Computed values

[PBE+D3(BJ)] Sn3Ge3N8 (space group Pm, #6): calculated widest band gap in the vicinity of the Fermi level = 0.739 eV, calculated HOMO-LUMO energy gap ΔEHL = 0.739 eV
[PBE+D3(BJ)] cadmium chloride (CdCl2) (space group R-3m, #166), free-standing 2D crystal, layer count 5 (remark: doubtful): hole effective mass (harmonic mean over directions) = 8.619 m_0
[r2SCAN] L12 Zr3Al, (111) surface plane, 10.1 Å slab (remark: doubtful: it includes the strain energy of another functional's geometry): surface energy = 1.81 J/m^2
[SCAN] chromium chloride (CrCl3), free-standing 2D crystal: electron affinity = 4.40 eV